DFT results

We ran r2SCAN on tetragonal HfCr2N in P4/nmm (using the HfV2N cell parameters) and found that its density of states within about 0.2 eV of the Fermi level is 0.600 states/eV per atom.
We ran r2SCAN+rVV10 on orthorhombic W2SiGe in Cmmm and found that its density of states within about 0.2 eV of the Fermi level is 0.623 states/eV per atom and its mean Fermi velocity is 6.901 10⁵ m/s.
When orthorhombic V3MoSi2 in Cmmm is calculated with r2SCAN+SOC, the density of states within about 0.2 eV of the Fermi level is 0.778 states/eV per atom.
When rhombohedral VNb2C2 in R-3m is calculated with PBEsol, the density of states within about 0.2 eV of the Fermi level is 0.436 states/eV per atom, the shear modulus (Hill average) is 140.2 GPa, the Young's modulus (Hill average) is 354.5 GPa, the elastic constant C11 is 464.5 GPa, the elastic constant C12 is 112.8 GPa and the elastic constant C13 is 162.8 GPa.
We ran LDA on rhombohedral SnGe in R-3m (ε_biax = -1% in the (0001) plane) and found that its density of states within about 0.2 eV of the Fermi level is 0.180 states/eV per atom and its mean Fermi velocity is 5.635 10⁵ m/s.
When orthorhombic Sb2Ga2PAs3 in Pmm2 is calculated with r2SCAN+SOC, the density of states within about 0.2 eV of the Fermi level is 0.434 states/eV per atom.
We ran HISS on tetragonal CaTiAu2Ge in I-4m2 and found that its density of states within about 0.2 eV of the Fermi level is 0.400 states/eV per atom.
We ran r2SCAN on orthorhombic CaPtPb2O6 in Cmmm (pressurized to 2.5 GPa) (remark: doubtful) and found that its density of states within about 0.2 eV of the Fermi level is 0.166 states/eV per atom.
When 3R-tantalum disulfide in R3m ([0001] axis strained uniaxially by -1%) is calculated with rVV10, the density of states within about 0.2 eV of the Fermi level is 0.821 states/eV per atom, the mean Fermi velocity is 2.470 10⁵ m/s, the energy relative to the unstrained cell is 0.349 meV/atom and the uniaxial stress, positive in tension is -0.584 GPa.
We ran HSE06 on orthorhombic Nb5Mo in Cmmm and found that its density of states within about 0.2 eV of the Fermi level is 0.858 states/eV per atom.
When rhombohedral Y2AsTe in R-3m (using the Y2PTe cell parameters) is calculated with LDA, the density of states within about 0.2 eV of the Fermi level is 0.341 states/eV per atom and the mean Fermi velocity is 6.789 10⁵ m/s.
We ran LDA on YRh2NiB in P4/mmm and found that its density of states within about 0.2 eV of the Fermi level is 0.066 states/eV per atom.
When SrMgAgSn2 in I-4m2 (+1.5% uniaxial strain along [001]) is calculated with AM05, the density of states within about 0.2 eV of the Fermi level is 0.221 states/eV per atom, the energy relative to the unstrained cell is 1.327 meV/atom and the uniaxial stress, positive in tension is 1.077 GPa.
We ran HSE06 on rhombohedral Mg2Cu3S4Te in R3m and found that its density of states within about 0.2 eV of the Fermi level is 0.503 states/eV per atom.
When tetragonal Sc2HfGaC in P4/mmm is calculated with HSE06, the density of states within about 0.2 eV of the Fermi level is 0.305 states/eV per atom.
We ran LDA on tetragonal Ba2YO4 in I4/mmm and found that its density of states within about 0.2 eV of the Fermi level is 1.106 states/eV per atom.
We ran rev-vdW-DF2 on hexagonal Sc3AlC in P63/mmc and found that its density of states within about 0.2 eV of the Fermi level is 0.313 states/eV per atom.
We ran r2SCAN on Ga2SbS4 in I4/m (+2.4% biaxial strain in the (001) plane) (remark: doubtful: a missing or small moment may come from starting with too little spin, or none) and found that its density of states within about 0.2 eV of the Fermi level is 0.691 states/eV per atom.
We ran HSE06 on rhombohedral AlB in R-3m and found that its density of states within about 0.2 eV of the Fermi level is 0.173 states/eV per atom and its mean Fermi velocity is 14.48 10⁵ m/s.
When rhombohedral CaPdAuGa in R3m is calculated with r2SCAN+SOC, the density of states within about 0.2 eV of the Fermi level is 0.418 states/eV per atom and the mean Fermi velocity is 7.673 10⁵ m/s.
When Cu4S3O in I-42m (at 2.5 GPa) is calculated with TPSS, the density of states within about 0.2 eV of the Fermi level is 0.419 states/eV per atom.
When antiperovskite Sc3InN in Pm-3m (-3% uniaxial strain along [111], other dimensions held) is calculated with r2SCAN, the density of states within about 0.2 eV of the Fermi level is 0.456 states/eV per atom, the energy relative to the unstrained cell is 12.20 meV/atom and the uniaxial stress, positive in tension is -7.631 GPa.
When orthorhombic Zr2Zn2Sn in Cmmm is calculated with r2SCAN+rVV10+SOC, the density of states within about 0.2 eV of the Fermi level is 0.446 states/eV per atom.
When L12 VIr3 ([001] axis strained uniaxially by +3%) is calculated with WC, the density of states within about 0.2 eV of the Fermi level is 0.589 states/eV per atom, the mean Fermi velocity is 4.612 10⁵ m/s and the uniaxial stress, positive in tension is 12.30 GPa.